Computed values

crystal & system & theory & remark & ¹⁷O quadrupole coupling constant (C_Q) [MHz] & η (EFG) \\
\hline
a-InGaZnO4 obtained at a quenching rate of 3 K ps⁻¹ & O atom (bonded to 3 Ga; 2.90 Å from the defect) at interstitial H (charge -1; as H on metal; nearest metals Zn at 1.7 Å, Zn at 1.9 Å, In at 2.2 Å, Ga at 2.7 Å and Ga at 3.1 Å) & DFT (r2SCAN) & such values missed their lab check; a learned potential made the glass; usually not the lowest form at this charge; includes a lasting rearrangement of the glass & 5.62 & 0.49 \\